formula, space group, case, functional, remark, result, measured
L12 Ag3In, -, "Li incorporated on the In sublattice, on 1 of 8 sublattice sites", PBEsol, doubtful, ΔE_sub -0.55 eV, -
orthorhombic Sc3Te4, #65, "La incorporated on the Sc sublattice (site 1 of 2), on 1 of 12 sublattice sites", LDA, -, "near-Fermi-level density of states (DOS, window half-width ≈ 0.4 eV) 0.417 states/eV per atom", -
Hf3V2W4, Immm, -, r2SCAN, -, V/N 17.1 Å3/atom, -
Ba6Mg7, R-3m, "In substituting for Mg (3-fold site), 1 in 14", r2SCAN, -, "near-Fermi-level density of states (DOS, window half-width ≈ 0.4 eV) 0.978 states/eV per atom", -
trigonal Al2InSi3C3N3, #157, -, RPA@r²SCAN, -, enthalpy of formation -0.69 eV per atom, -
Ti3V2CN4, I4mm, "neutral N vacancy (site 2 of 4), 50-atom cell, from the pure elements", PET-MAD-S 1.6 (machine-learned potential), -, defect formation energy 2.53 eV, -
C40 TiSi2, -, "Cd incorporated on the Si sublattice, x_Cd = 16.7%", SOGGA, -, "near-Fermi-level density of states (DOS, window half-width ≈ 0.4 eV) 0.666 states/eV per atom", -
hexagonal Hf4GaGeC2, #187, "Y incorporated on the Hf sublattice (site 2 of 2), on 1 of 16 sublattice sites", PBEsol, -, ΔE_sub 0.79 eV, -
W2Mo2GeSi7, P4mm, "neutral W-on-Mo antisite (next to 1 Ge and 9 Si), 48-atom cell, from the pure elements", PET-OMat-S (machine-learned potential), -, defect formation energy 0.47 eV, -
trigonal Tb3Mn3Ga2Si, #157, -, SCAN+rVV10, -, "near-Fermi-level density of states (DOS, window half-width ≈ 0.4 eV) 1.237 states/eV per atom; spin polarization P close to the Fermi level -52.88 %; largest on-site spin moment 5.939 μ_B", -
orthorhombic CdHgSSe, #31, "(100) surface, 6.3 Å thick film", PET-OMAD-S (machine-learned potential), -, surface energy γ 0.27 J m⁻², -
orthorhombic TaRh2, #65, -, OFR2, -, "near-Fermi-level density of states (DOS, window half-width ≈ 0.2 eV) 0.488 states/eV per atom", -
orthorhombic KAlSTe, #24, -, DD-r²SCANH, -, calculated bandgap 4.60 eV, -
monoclinic Ge7S2Se4Te, #8, "neutral Te antisite on the S site (site 1 of 2), 42-atom host supercell", HSEsol, -, calculated largest spacing between adjacent energy levels near the Fermi level 0.372 eV; calculated E_LUMO − E_HOMO 0.372 eV, -
hexagonal SrMgGa4, #187, "(11-20) surface, 4.4 Å thick film", r²SCAN+D3(BJ), -, surface energy γ 0.90 J m⁻², -
trigonal Mo2C, #162, "(10-10) surface, 13.5 Å thick film", r2SCAN, -, calculated bandgap 0.00 eV, "bulk Mo2C (hexagonal, L'3 type, P63/mmc): band gap 0 eV (a metal, no gap)"
BaSr3O4, Pm-3m, "P substituting for O (next to 6 Sr), 1 in 16", r2SCAN, -, calculated largest spacing between adjacent energy levels near the Fermi level 2.535 eV; calculated E_LUMO − E_HOMO 0.000 eV, -
trigonal Mg3Zn3S4Te2, #156, "neutral Te vacancy (next to 4 Mg), relative to the pure elements, supercell of 36 atoms", r²SCAN+rVV10, doubtful: it includes the strain energy of another functional's geometry, defect formation energy 2.64 eV, -
orthorhombic K2P3, #70, "Ba incorporated on the K sublattice (8-fold site), on 1 of 16 sublattice sites", LDA, doubtful: it includes the strain energy of another functional's geometry, ΔE_sub -0.68 eV, -
trigonal Pt3CuAl6, #156, "(11-20) surface, 8.4 Å thick film", r²SCAN+SOC, -, work function φ 4.78 eV, -
tetragonal Cs4RuO4, #87, "(001) surface, 8.8 Å thick film", r2SCAN, not the ground state, ionization potential (IP) 2.29 eV, -
tetragonal InAl2P2Sb, #119, "(100) surface, 8.2 Å thick film", LDA, doubtful: it includes the strain energy of another functional's geometry, surface energy γ 0.82 J m⁻², -
monoclinic W3Mo2S6Se4, #8, "sheet, 2L", rev-vdW-DF2, -, calculated bandgap 1.27 eV, -
tetragonal La2NiPtPd4B, #107, -, PBEsol, -, calculated bandgap 0.00 eV, -